Crystal & Space group & Case & Functional & Electron affinity [eV] & lab value \\
\hline
Na$_2$TiO$_3$ & - & (001) surface slab, ca. 8 Å thick, outermost sodium exchanged for potassium & r2SCAN meta-GGA & 0.46 & - \\
Ge$_5$Te$_6$(110) & C2/m & 11.6 Å thick film & mTASK & 4.13 & - \\
zinc blende aluminium arsenide(110) & F-43m & 8.0 Å thick film & HSE06@PBE & 3.93 & AlAs (zincblende, F-43m): electron affinity = 3.5 eV (298 K) \\
Sr$_3$SeTe$_2$(001) & Immm & 20.6 Å thick film & GGA-PBEsol & 3.03 & - \\